Simulation summary

[r2SCAN+rVV10] glassy CaMgSi2O6, reaction Ca-O + H2 → Ca-H + H-O of one molecule with one Ca-O bond, one 2.47 Å bond taken as typical, Ca (attacked, 5 O neighbours) and O (leaving, 1 Si, 2 Mg and 1 Ca neighbours at 92°, 97° and 117° to the bond) (remark: this method missed its lab check on reaction energies; a learned potential made the glass; other bonds change too; the search is unsure in glasses with a metal; includes a lasting rearrangement of the glass): reaction energy relative to the gas-phase molecule and the pristine glass (negative = exothermic) = 2.28 eV
[HSE06 on r2SCAN+rVV10 geometries] Pca2₁ HfO2 with 6.25% Gd on cation sites, compensated by vacancies on 1.56% of O sites, epitaxial constraint: polar phase (001), biaxial strain +3%, orientation of lowest energy for this phase, 1 SQS, Hf30Gd2O63 (remark: not checked against measurements; 4f levels left out): highest occupied energy level vs. that of the ferroelectric Pca2_1 film, aligned on the anions = -0.03 eV, conduction band minimum relative to that of the polar Pca21 film (aligned at the anions) = 0.05 eV
[r2SCAN on r2SCAN+rVV10 geometries] fluorinated anatase TiO2 (101) with 5.2 terminal F per nm² plus 5.2 bridging F per nm², I atom (bonded to Ti of the surface) of reacted SiH2I2 (split into FH2ISi (with F from the slab, with no bond to the surface) and I (on Ti)), coverage = 0.86/nm2 (remark: other products may be lower): ground-state Bader charge of I = -0.30 e, Bader charge of I with the core hole (hole charge included) = 0.21 e, gain in QTAIM electron population of the adsorbate due to the core hole (exaggerates the charge transfer) = 0.45
[B3LYP-D4/C-PCM] first transition state in the aqueous cleavage of the Si-N bond of Si(NHSiH3)3-NH2 (a cluster model of silicon nitride) by HO2⁻ (keeping its O-O bond), 3 further explicit waters, etchant at 1 mol/L, associative path; at this point: Si-O forms: imaginary frequency (absolute value) = 112 cm⁻¹